| formula | symmetry | case | theory | remark | result |
|---|---|---|---|---|---|
| GaN (gallium nitride) | P6_3mc, #186 | ordered alloy formed by replacing 1 out of every 8 Ga atoms with Mg, wurtzite-type, uncharged Ga7MgN8 cell in space group P3m1, [0001] tensile loading with all other stresses relaxed to zero | HSE06 on r2SCAN geometries | on a coarse k-mesh that may miss the band edges | Eg at the highest stress reached in r2SCAN (highest filled to lowest empty state, 0 if the impurity supplies carriers) 0.00 eV |
| BaF2 (barium fluoride) | Fm-3m, #225 | fluorite, sheared on the (001) plane in the [110] direction, all other stresses relaxed to zero | DFT (r2SCAN) | on a k-mesh that may miss the band edges | calculated Eg at 17.5% strain in shear 7.31 eV; calculated Eg at 21% strain in shear 7.26 eV |